Calculations on tetragonal IrNiCu$_{3}$Al$_{5}$ in P4mm, no. 99 with r2SCAN meta-GGA yield a density of states within about 0.2 eV of the Fermi energy of 0.285 states/eV per atom, a second-order elastic constant C$_{12}$ of 137.0 GPa and a second-order elastic constant C$_{44}$ of 118.8 GPa.

With GGA-PBEsol, we obtain for rhombohedral MnAgCu$_{2}$ in R$\bar{3}$m, no. 166 (at a pressure of 15 GPa) a density of states within about 0.4 eV of the Fermi energy of 0.435 states/eV per atom and a largest atomic spin magnetic moment of 3.488 μ_B.

Calculations on tetragonal Fr$_{2}$NaLiS$_{2}$ in P$\bar{4}$m2, no. 115 with GGA-PBEsol yield a B$_{0}$ of 23 GPa.

With GGA-PBEsol, we obtain for monoclinic Pb2UP2O10 in C2/m a formation enthalpy of -2.28 eV atom⁻¹.

With PET-MAD-S 1.6+D3(BJ) (machine-learned potential), we obtain for monoclinic Cs$_{2}$ZnI$_{4}$ in P2$_{1}$/m, no. 11 a formation enthalpy of -1.59 eV atom⁻¹.

With r2SCAN meta-GGA, we obtain for monoclinic Co$_{2}$NiCu in P2$_{1}$/m, no. 11 (under uniaxial strain of +1.5% in the [100] direction) a density of states within about 0.2 eV of the Fermi energy of 0.900 states/eV per atom, a spin polarisation near the Fermi level of -67.02 %, a largest atomic spin magnetic moment of 1.975 μ_B, a strain energy of 1.837 meV/atom and a σ$_{uniaxial}$ (tensile > 0) of 3.352 GPa.

With SCAN, we obtain for Mg7Sn in P-6m2 (remark: doubtful) a density of states within about 0.2 eV of the Fermi energy of 0.452 states/eV per atom.

Calculations on orthorhombic CaScAgTe3 in Cmcm with GGA-PBEsol yield a volume of 26.5 Å^3/atom.

Calculations on monoclinic NiCuSn$_{2}$ in P2$_{1}$/m, no. 11 with HSE12s yield a density of states within about 0.2 eV of the Fermi energy of 0.263 states/eV per atom.

Calculations on tetragonal MgScTi$_{4}$Co$_{6}$ in I4/mmm, no. 139 (at a pressure of 15 GPa) with GGA-PBEsol yield a density of states within about 0.4 eV of the Fermi energy of 0.856 states/eV per atom and a largest atomic spin magnetic moment of 0.000 μ_B.

Calculations on tetragonal BaPd$_{2}$Sb$_{2}$ in I4/mmm, no. 139 with PET-MAD-S 1.6 (machine-learned potential) yield a volume of 24.9 Å^3/atom.

Calculations on Nb7Cu in I4/mmm with GGA-PBEsol yield a volume of 16.9 Å^3/atom.

With HLE17, we obtain for triclinic IBr$_{3}$ in P$\bar{1}$, no. 2 (at a pressure of 1 GPa) a computed smallest direct gap of 1.391 eV.

With GGA-PBEsol, we obtain for VS in F-43m a net spin moment of 1.10 μB per atom.

With r2SCAN meta-GGA, we obtain for rhombohedral BaCoZnAl in R3m, no. 160 a volume of 22.8 Å^3/atom.

With GGA-PBEsol, we obtain for orthorhombic CrCu$_{2}$ in Pnma, no. 62 (remark: not the ground state; doubtful) a computed E$_{gap}$ of 0.00 eV.